DFT results

r²SCAN run on amorphous InGaZnO4 (cooled at 270 K/ps), O atom (bonded to 2 In and 1 Zn; 3.80 Å from the defect) at an O vacancy holding one H (charge +1; as H on metal; the missing O was bonded to 1 Ga and 3 Zn; nearest metals Ga at 1.8 Å, Zn at 2.1 Å, Zn at 2.3 Å, Zn at 2.8 Å and Zn at 2.9 Å) (remark: such values missed their lab check; a learned potential made the glass) finished: ¹⁷O C_Q = 5.27 MHz, quadrupolar asymmetry parameter η_Q = 0.85